crystal, space group, method, mean density of states in a window of roughly ±0.4 eV centred on EF [states/eV per atom], energy relative to the ordered Amm2 structure [meV/atom]
Ag1 Au2 Ca1 In3 Y2, "Cm, no. 8", DFT-PBEsol, 0.460, -3.092